First-principles data

According to r²SCAN, AcIrSbO (space group P4/nmm) has a nearest neighbours (Ac–O) of 2.48 Å and a nearest neighbours (Ir–Sb) of 2.61 Å.
At the r2SCAN+U+rVV10 level, rhombohedral SnMnNa2I6 (space group #146) shows a nearest neighbours (Mn–I) of 2.89 Å, a nearest neighbours (Na–I) of 3.11 Å and a nearest neighbours (Sn–I) of 3.12 Å.
At the r²SCAN level, orthorhombic ZnPt2Ca3 (space group #62) shows a nearest neighbours (Pt–Zn) of 2.51 Å, a nearest neighbours (Ca–Pt) of 3.00 Å and a nearest neighbours (Ca–Zn) of 3.01 Å.
At the r²SCAN level, orthorhombic Al5Zn7Sr (space group #44) shows a nearest neighbours (Zn–Zn) of 2.55 Å, a nearest neighbours (Zn–Al) of 2.61 Å, a nearest neighbours (Al–Al) of 2.68 Å and a nearest neighbours (Sr–Zn) of 3.13 Å.